Calculated properties

According to PBEsol on HSE06 geometries, Os on Ti's site in rutile TiO2 [P42/mnm] (charge +2, spin 1, about C2h symmetry, nucleus: Os with 6 O at 1.87 to 1.95 Å, part of the defect and with the most spin) (remark: transition-metal guests' couplings missed their lab check; much of the isotropic part may be the PAW potential's error; the PAW potential made test molecules' isotropic parts too large; the orbital term is left out, and may be large; the isotropic part lacks core polarization) has an A_iso(¹⁸⁹Os) of -193 MHz.